Computed values

* diamond cubic Si (space group Fd-3m), interstitial N next to interstitial O, charge +1, Cs symmetry, local vibrational mode: the highest of 6: HSE06 at r2SCAN's lattice vibrational wavenumber in the harmonic approximation using a cell with 64 sites and a single k point 1022 cm⁻¹
* α-cristobalite SiO2(101) with 4.9 NH2 per nm², band of the wag of NH2 bonded to Si (mixed with the Si-N stretch of NH2 bonded to Si; 2 modes per cell) at the reacting site after the step N-H* + HfCl4 → N-HfCl3* + HCl, 1.6 nm² cell: PBEsol (remark: such values missed their lab check in r2SCAN+rVV10; one of several forms of this termination; the product may have lower forms; less sure, as it couples to atoms that were held) intensity-weighted harmonic frequency ΣI_iω_i/ΣI_i 611 cm⁻¹